Computed values

With MACE-MPA-0 (machine-learned potential), we obtain for Fe₅Co₃NiPd (space group No. 8) (remark: doubtful: the cell and its end members may not have kept one structure) an energy of mixing from Fe5Co3Ni2 and Fe5Co3Pd2 in the C2/m structure of 8.064 meV/atom.